DFT results

amorphous oxide with a metal composition of In:Ga:Zn = 1:1:2, O atom (bonded to 2 In and 2 Zn; 3.53 Å from the defect) at an O vacancy holding one H (charge +1; as H on metal; the missing O was bonded to 2 In and 2 Zn; nearest metals Zn at 1.8 Å, In at 2.1 Å, In at 2.3 Å, Zn at 2.5 Å and In at 3.1 Å) | r²SCAN (remark: not checked against measurements; a learned potential made the glass; without the cell's charged background, about 0.2 eV higher per unit of positive charge; with the core hole its sign may differ) | initial-state O 1s binding-energy shift (relative to its element's mean in the defect-free film): -0.40 eV | initial-state O 1s binding-energy shift (relative to the same atom without the defect): 0.02 eV
interstitial O at the asymmetric 53° grain boundary (12 -10 -2 3)/(-4 -6 10 13) in hcp Ru, site ranked 100 of 161 from the most stable by a learned potential, 0.77 solute atoms per nm² | PBEsol + Landauer transport (remark: the same calculation in r2SCAN missed its lab check on pure metals' clean boundaries) | specific resistance added to the clean boundary's: 0.068 fΩ m² | specific resistance: 0.855 fΩ m² | mean electron reflection probability (incident from the (12 -10 -2 3) grain): 54.0 % | mean electron reflection probability (incident from the (-4 -6 10 13) grain): 60.9 % | Landauer conductance per area: 0.6716 ×10¹⁵ S/m²
layered hexagonal Al0.75Sc0.25N alloyed with B (4.17% of the cation sublattice), flat layers imposed, zero external stress, random alloy modelled by one Al34Sc12B2N48 SQS | r²SCAN (remark: not checked against measurements) | energy relative to the wurtzite phase: 136.8 meV per formula unit
rutile MgF2 (space group P4_2/mnm), Ga on the Mg site | G0W0 from r2SCAN + r2SCAN relaxation energies (remark: the host's gap may be too narrow; not converged with the cell's size; not checked against measurements) | transition level above valence band (+1/-1): 9.00 eV